A Si atom (in Cl3Si2; bonded to Si, and to 3 O of the surface) of the adsorbed product of the step O-H* + (O)2Si(SiCl3)Cl* → (O)3Si(SiCl3)* + HCl (earlier: Si2Cl6 binds at O-H and loses Cl as HCl, then the grafted group loses Cl as HCl to another O-H; SiCl3 = trichlorosilyl) on amorphous SiO$_2$ with 4.1 OH groups/nm² (areal coverage of 0.69 per square nanometer) was studied in r2SCAN on r2SCAN+rVV10 geometries (remark: one small patch, and a learned potential made the glass; the surface is metastable, as it has a lower form; the product may have lower forms), where its Bader charge on Si in the ground state equals 2.52 e, its final-state partial charge on Si from Bader analysis, including the charge of the core hole equals 2.12 e and its adsorbate Bader electron gain in the core-hole state (overstates charge transfer) equals 0.57.
A surface Si atom (bonded to 3 Si, and to Ga of the adsorbate; 0.4 Å below the adsorbate-free surface's top heavy atom) beside intact adsorbed GaCl3 on bare (100)-oriented silicon surface with asymmetric dimers in a primitive (2×2) pattern (areal coverage of 0.85 per square nanometer) was studied in r2SCAN on r2SCAN+rVV10 geometries (remark: partly dissociated, with a bond stretched by over 18%; at best metastable, as a reacted form is lower), where its Bader charge on Si in the ground state equals -0.04 e and its final-state partial charge on Si from Bader analysis, including the charge of the core hole equals -1.23 e.